pair of neutral Ag and Ir atoms in vacuum, lowest electronic state found, spin-unrestricted | scalar-relativistic r²SCAN | N↑ − N↓ at 0.4 Å separation: 4 | N↑ − N↓ at 0.8 Å separation: 2 | N↑ − N↓ at 0.9 Å separation: 2 | N↑ − N↓ at 1 Å separation: 2 | N↑ − N↓ at 1.1 Å separation: 2 | N↑ − N↓ at 1.2 Å separation: 2